Calculated properties

wollastonite (CaSiO3) in P-1, (010) surface, ending in Si over CaO, from the bulk band edges
functional: r²SCAN
conduction band minimum below the vacuum level: 0.32 eV

La2Si2O7 (lanthanum disilicate) in #12, (110) surface, terminated by 2 O, with La beneath, from the bulk band edges
functional: r²SCAN
conduction band minimum below the vacuum level: 0.93 eV

Sb2O3 in Pccn, (100) surface, ending in Sb over O, from the bulk band edges
functional: HSE06
conduction band minimum below the vacuum level: 2.41 eV

K2MoO4 in C2/m, (20-1) surface, ending in K over O, from the bulk band edges
functional: HSE06
conduction band minimum below the vacuum level: -0.03 eV

MgMoN2 in #194, (10-11) surface, Mo-terminated, with N beneath, from the bulk band edges
functional: r²SCAN
conduction band minimum below the vacuum level: 2.82 eV

Al2CS in #122, (110) surface, Al-terminated, with CS beneath, from the bulk band edges
functional: HSE06
conduction band minimum below the vacuum level: 3.80 eV

BaTiO3 (barium titanate) in #194, (10-11) surface, terminated by BaO2 (out of BaO3), with Ba beneath, from the bulk band edges
functional: r²SCAN
conduction band minimum below the vacuum level: 2.22 eV
measured: BaTiO3 (P4mm): electron affinity 3.82 eV

rock-salt BaO in Fm-3m, (210) surface, ending in BaO over BaO, from the bulk band edges
functional: r²SCAN
conduction band minimum below the vacuum level: 0.75 eV
measured: BaO (Fm-3m): electron affinity 1.3 eV